monoclinic NdScCl3 (neodymium scandium chloride) (space group C2/m, monoclinic) by r2SCAN+rVV10 (remark: 4f levels left out) → calculated E_gap 0.7 eV
chalcopyrite BeSiP2 by GW (G0W0 from r2SCAN) → calculated E_gap 2.1 eV